Computed values

We ran r2SCAN, on the structure from r2SCAN on monoclinic Be2 F7 Sc1 (space group #12) and found that its electronic permittivity in r2SCAN is 1.69. When tetragonal Al1 As4 Cu1 Si2 (space group #82) is calculated with r2SCAN, on the structure from HSEsol, the electronic permittivity in r2SCAN is 11.81. When triclinic F1 N1 S1 (space group #1) is calculated with r2SCAN, on the structure from r2SCAN+D4, the electronic permittivity in r2SCAN is 2.73. We ran r2SCAN, on the structure from HSE06 on rhombohedral Be1 C1 F1 Li1 O3 (space group #146) and found that its electronic permittivity in r2SCAN is 2.01. We ran r2SCAN, on the structure from r2SCAN+rVV10 on tetragonal B2 Hg1 S4 (space group #82) and found that its electronic permittivity in r2SCAN is 7.09. We ran r2SCAN, on the structure from r2SCANh on monoclinic In5 Rb1 S8 (space group #12) and found that its electronic permittivity in r2SCAN is 6.14. We ran r2SCAN, on the structure from r2SCAN+U on monoclinic Co1 Nb1 O4 (space group #12) and found that its electronic permittivity in r2SCAN is 6.95. We ran r2SCAN, on the structure from r2SCAN+rVV10 on RuSi4P4 (space group P1) and found that its electronic permittivity in r2SCAN is 13.48. We ran r2SCAN, on the structure from r2SCAN on tolovkite (IrSbS) and found that its electronic permittivity in r2SCAN is 14.60. When Cu3ScS3 (space group P-31m) is calculated with r2SCAN, on the structure from HSE06, the electronic permittivity in r2SCAN is 10.39. When Na3AgS2 (space group Ibam) is calculated with r2SCAN, on the structure from r2SCANh, the electronic permittivity in r2SCAN is 3.81. When orthorhombic Cu1 Hf1 Na1 S3 (space group #63) is calculated with r2SCAN, on the structure from HSEsol, the electronic permittivity in r2SCAN is 7.21.